Computed values

formula; case; method; remark; IR band intensity per simulation cell (electric field along the surface normal) [km/mol]
α-cristobalite SiO2(101) surface with 4.9 single silanol groups per nm²; band of the O-H stretch of hydrogen-bonded OH bonded to Si (one mode per cell) at the reacting site before the step O-MoCl4* + H2O → O-MoCl3(OH)* + HCl (earlier: MoCl5 binds at O-H and loses Cl as HCl), supercell cross-section 1.6 nm²; r2SCAN+rVV10; not checked against measurements; 120